Calculated properties

Hf(NH)Br3(ads) → HfNBr3(ads) + H(ads) on HfN(100) with mixed Hf/N termination was studied in rev-vdW-DF2 (remark: this method puts whole depositions too far uphill), where its ΔEr (each adsorbed species calculated separately) equals 0.39 eV.
Within r²SCAN+rVV10//rev-vdW-DF2, the elementary step HI_ad → H_ad + I_ad on the Ru(0001) surface in the presence of 2.9 coadsorbed CH2CHCH2 per nm² (1.02 nm² cell) (remark: the same calculation in rev-vdW-DF2 missed its lab check on clean surfaces' barriers; the clean surface's value is doubtful) is found to have a change in transition-state energy from the clean surface, with both energies relative to the gas of 0.22 eV.
bromine-doped SnO2 (P42/mnm) with [Br_O] = 5.7×10²⁰ cm⁻³ (1.04% of that sublattice) (periodic array of neutral dopants, at the undoped r2SCAN lattice, site symmetry mm2, no spin-orbit coupling) was studied in LAK on r²SCAN geometries (remark: not checked against measurements; another form is close in energy, and other methods may prefer it), where its Fermi level position with respect to the conduction band edge (EF − Ec) equals 0.852 eV.
Within r2SCAN meta-GGA, one N atom captured by the C monovacancy in V2AlC in P63/mmc (remark: not checked against measurements) is found to have a log10 of the vacancy concentration per host atom required to trap 50% of the N at 100 °C of -42.7, a log10 of the vacancy concentration per host atom required to trap 50% of the N at 400 °C of -24.0 and a log10 of the vacancy concentration per host atom required to trap 50% of the N at 800 °C of -15.3.
Within DD-PBE0 on HSE06 geometries, Ta_Zr–Y_Zr in monoclinic ZrO2 (charge -1, spin 1/2, about C1 symmetry, nucleus: Ta with 7 O at 2.01 to 2.24 Å, part of the defect and with the most spin) (remark: transition-metal guests' couplings missed their lab check; the orbital term is left out, and may be large; the isotropic part lacks core polarization) is found to have a dipolar hyperfine coupling constant of ¹⁸¹Ta (T in A∥ = a_iso + 2T) of -64.1 MHz.
Within r2SCAN meta-GGA, the point defect Sc_Y in cubic Y2O3 in Ia-3 (on the Y site with 6 O neighbours at a mean 2.28 Å, net spin 0 μB at charge 0 and 1 μB at charge -1) (remark: from an extrapolated curve; such barriers missed their lab check, and real ones can be far lower) is found to have a ΔEb for electron capture, q = 0 (classical, from potential energy curves along the configuration coordinate) of 0.28 eV and a ΔEb for e⁻ capture (Marcus), initial charge state 0 of 0.29 eV.
HCl-induced splitting of AlCl2(H2O)-AsH2 (AlAs model cluster) at its Al–As bond under aqueous conditions (3 further explicit waters, etchant at 1 mol/L, its parts already together, a path on which the metal first binds the new group) was studied in r²SCAN-D4/SMD//B3LYP-D4 (remark: this method missed its lab check; includes the metal's uptake of water; the metal may hold too few waters), where its ΔGRC relative to isolated reactants (T = 25 °C) equals 0.5 kJ mol⁻¹, its relative Gibbs free energy of transition state 1 (H transfer, 25 °C, separated reactants = 0) equals 10.1 kJ mol⁻¹, its free energy of the first intermediate with respect to the isolated reactants, bond intact and no new non-aqua group on the metal, 25 °C equals -77.1 kJ mol⁻¹, its ΔG‡(TS2) with respect to the separated reactants for Al–Cl bond formation at 25 °C equals -27.5 kJ mol⁻¹, its relative free energy of the bond-intact second intermediate bearing a new non-aqua ligand on the metal (25 °C, sum of isolated reactants set to zero) equals -54.8 kJ mol⁻¹ and its Gibbs free energy of the product complex relative to the separated reactants at 25 °C equals -82.8 kJ mol⁻¹.
the gas-phase conversion of WBr5 to W(NH2NH)Br4 via protonolysis by N2H4 with release of HBr was studied in PW6B95-D3(BJ)//ωB97X-D3(BJ) (remark: the same calculation in ωB97M-V missed its lab check on activation energies; strong spin-orbit coupling is left out), where its Δ‡H at 298 K (doublet PES, referenced to separated reactants) equals -20.7 kJ mol⁻¹.
Within harmonic transition-state theory on RPBE//rev-vdW-DF2, the formation of CHOH* and O* from HCOOH* on the Ir(211) slab with EtCp preadsorbed at a surface density of 1.6 nm⁻² (1.82 nm² cell) (remark: any barrier to entering the layer is left out) is found to have a log10 of the reactive sticking probability at 300 °C, assuming no blocking by the layer of -8.1.
Within r²SCAN molecular dynamics, the recoil ejection of HCl from the surface of a-SiO2 with free OH (reconstructed) + 2.8 HCl nm⁻² (kick along the outward normal to the group HCl as a whole, which has no covalent bonds to the surface and whose Cl lies 1.35 Å below the highest atom, 1.45 nm² cell at 0 K, one trajectory after a recoil of 0.7143 eV) (remark: a learned potential made the glass) is found to have a normal kinetic energy of HCl at 230.8 fs of 0.23 eV, a normal kinetic energy of HCl at 278.8 fs of 0.18 eV and a normal kinetic energy of HCl at 334.3 fs of 0.13 eV.
An ordered monolayer of the aminosilane C16H34F3NSi (O-H* + R-SiMe2(NMe2) → O-SiMe2R* + HNMe2, R = 12,12,12-trifluorododecyl) on hydroxyl-covered (0001) plane of α-phase Al2O3 with 15.3 × 10¹⁴ bridging OH groups per cm² (3.41 molecules per nm², 2 per cell) was studied in BEEF-vdW on rev-vdW-DF2 geometries (remark: this kind of calculation missed its lab check; such changes were mostly too negative), where its ΔWF upon coating (vacuum-level offset, band bending not included) equals 2.18 eV.
F_O–H_i in α-SnO in P4/nmm (charge +2, atom: Sn with 3 O at 2.11 to 2.33 Å and 1 F at 2.48 Å, 2.5 Å from the defect) was studied in PBEsol ΔSCF on r²SCAN geometries (remark: such values missed their lab check, which had only other elements), where its Sn 3d core-level shift relative to the perfect crystal equals 0.55 eV.
Within LAK on r²SCAN geometries, an O atom (bonded to 2 In and 1 Ga; to 3 In and 1 Ga without the defect; 3.27 Å from the defect) at an O vacancy (charge 0; the missing O was bonded to 4 In; nearest metals In at 1.7 Å, In at 2.1 Å, In at 2.1 Å, In at 2.3 Å and Ga at 3.3 Å) in amorphous In-Ga-Zn-O (In:Ga:Zn = 3:2:1) (remark: such values missed their lab check; a learned potential made the glass; the sign means little, as η is near 1) is found to have a ¹⁷O quadrupole coupling constant (C_Q) of -2.06 MHz.
Ni in Fm-3m was studied in DFT (PBEsol) (remark: not checked against measurements), where its area-normalised bulk conductance in the ballistic limit ([001] direction, 300 K) equals 1.94 ×10¹⁵ S/m².
S on O's site next to S on O's site in wurtzite ZnO in P63mc (charge +1, spin 1/2, about Cs symmetry, nucleus: O with 4 Zn at 1.93 to 1.99 Å, 3.36 Å from the atom with the most spin, mean of 2 alike) was studied in r²SCAN on HSE06 geometries (remark: this charge is never the stable one; in a test radical the isotropic part was over 25% off the all-electron value), where its isotropic ¹⁷O hyperfine constant A_iso equals -9.67 MHz and its axial component of the ¹⁷O hyperfine tensor, (A∥ − A_iso)/2 equals -7.44 MHz.
the aqueous cleavage of the Sn-O bond of SnF3-OSi(OH)3 (a cluster model of a silicate of Sn) by OH⁻ (3 further explicit waters, etchant at 1 mol/L, hydrolysis) was studied in r²SCAN-D4/SMD//B3LYP-D4 (remark: this method missed its lab check; includes the metal's uptake of water; the metal may hold too few waters; forms with a further bridge, which can be much lower, were left out), where its ΔGRC relative to isolated reactants (T = 25 °C) equals -210.5 kJ mol⁻¹, its ΔG(separated reactants → TS) at 25 °C for Sn–O rupture equals -159.0 kJ mol⁻¹ and its Gibbs free energy of the product complex relative to the separated reactants at 25 °C equals -199.6 kJ mol⁻¹.
An O atom (bonded to 1 In and 3 Zn at 1.92 to 2.27 Å) in amorphous In-Ga-Zn-O (In:Ga:Zn = 5:1:6) (defect-free, quenched sample 6) was studied in r2SCAN meta-GGA (remark: such values missed their lab check; a learned potential made the glass; the sign means little, as η is near 1), where its ¹⁷O quadrupole coupling constant (C_Q) equals 1.13 MHz and its quadrupole asymmetry parameter η equals 0.92.
A Zn atom (bonded to 2 C, and to N of the surface) of intact adsorbed ZnEt2 on (10-10) surface of β-Si3N4 with NH2 and NH coverages of 4.5 and 4.5 nm⁻² (coverage 0.76 per nm²) was studied in r²SCAN on r²SCAN+rVV10 geometries, where its initial-state Bader charge of Zn (no core hole) equals 0.85 e, its net Bader charge of the core-ionized zinc atom, core-hole charge included equals 1.40 e and its ΔN_Bader of the adsorbate (core-hole state minus ground state, overestimates charge transfer) equals 0.16.
gaseous Mo(CO)2(CNMe) (name: dicarbonyl(methyl isocyanide)molybdenum) was studied in G0W0@ωB97X-D3(BJ)//ωB97X-D3(BJ) (remark: not checked against measurements), where its binding energy of the occupied level numbered 1 from the HOMO, degenerate sets counted once equals 6.9 eV, its binding energy of the occupied level numbered 2 from the HOMO, degenerate sets counted once equals 7.0 eV, its binding energy of the occupied level numbered 3 from the HOMO, degenerate sets counted once equals 7.3 eV, its binding energy of the occupied level numbered 4 from the HOMO, degenerate sets counted once equals 12.1 eV, its binding energy of the occupied level numbered 5 from the HOMO, degenerate sets counted once equals 13.2 eV and its binding energy of the occupied level numbered 6 from the HOMO, degenerate sets counted once equals 13.2 eV.
Within r²SCAN on HSE06 geometries, Ca on Ga's site next to Fe on Ga's site in beta-Ga2O3 in C2/m (charge -1, spin 5/2, on the Ga site with 6 O at a mean 2.00 Å and the Ga site with 6 O at a mean 2.00 Å, about C1 symmetry, nucleus: O with 1 Ga at 1.80 Å, 1 Fe at 1.88 Å and 1 Ca at 2.21 Å, 1.88 Å from the atom with the most spin) is found to have a ¹⁷O quadrupolar coupling constant CQ of -4.21 MHz and a site spin magnetisation (Voronoi-cell integration) of 0.214 electrons.
Within r2SCAN meta-GGA, substitutional Bi on the P site at the P-core 30° Shockley partial in InP in F-43m (Burgers vector 1/6⟨112⟩, line along ⟨110⟩, glide plane (111), core structure: glide set, with its core atoms paired along the line, one defect per 16.7 Å of line) (remark: this method missed its lab check in Si) is found to have an Eb to the dislocation (Eb > 0 attractive), EF − E_VBM = 0.49 eV of 0.35 eV and an Eb to the dislocation (Eb > 0 attractive), EF − E_VBM = 0.99 eV of 0.46 eV.
A C atom (in CH3; bonded to 3 H, and to 2 Cu of the surface) of the adsorbed product of the step AlMe3 → AlMe2* + Me* on uncovered (110) face of copper (coverage 0.93 per nm²) was studied in r²SCAN on r²SCAN+rVV10 geometries (remark: the product may have lower forms), where its initial-state Bader charge of C (no core hole) equals -0.33 e, its net Bader charge of the core-ionized carbon atom, core-hole charge included equals -1.18 e and its ΔN_Bader of the adsorbate (core-hole state minus ground state, overestimates charge transfer) equals 0.68.
Within r²SCAN+rVV10, the reaction I* + H* → HI(g) (recombinative desorption) at neighbouring atoms of two dimers in one row (Si-I and Ge-H) on otherwise clean 2×1-reconstructed Si(001) surface (2.36 nm² cell) (remark: a state with two lone dangling bonds may have a lower, spin-polarized form; its k-points omit Γ, so the gap may be too wide) is found to have an E_HOMO (slab, vs. vacuum, after reaction, any gas product removed) of -5.34 eV and a lowest unoccupied orbital energy of the slab on the vacuum scale after the step, once any gaseous product has left of -4.75 eV.
Within HISS, a vacancy on the C site near the SiO2-on-4H-SiC(1-100) interface (2.1 Å into the 4H-SiC from interface 2, at a site bonded to 4 Si, Fermi level at the VBM of 4H-SiC, against graphite) (remark: one site in one model; the defect moves or rebonds away from this site; not checked against measurements) is found to have a defect formation energy in charge state +2 of 0.38 eV and a defect formation energy in charge state +1 of 2.36 eV.